Crystal & Case & Theory & Remark & Energy relative to the bulk rock salt (Fm-3m) phase and free H2O at 0 K [meV per cation] \\
\hline
a free-standing (100) film of 8 cation layers cut from rock salt (Fm-3m) MgO & 2×2 cell, with 4 H2O taken up on each face per 35 Å² cell & r2SCAN on r2SCAN+rVV10 geometries & not checked against measurements & -64.7 \\